Computed values

formula  symmetry  theory  remark  energy of mixing from InSe and GaSe in the C2/m structure [meV/atom]
In3GaSe4  P1  PBE+D3(BJ)  doubtful: the cell and its end members may not have kept one structure  7.332